DFT results

Al_Ni substitution at the Σ3 (111)[11̄0] STGB in CsCl-type NiAl, 3.52 solute atoms per nm² by r2SCAN + Landauer transport (remark: this method missed its lab check on pure metals' clean boundaries; may not be converged) -> added area-specific resistance vs. the undoped boundary 0.222 fΩ m², RA 0.921 fΩ m², R̄ 49.9 %, specific Landauer conductance (per unit area) 0.5420 ×10¹⁵ S/m²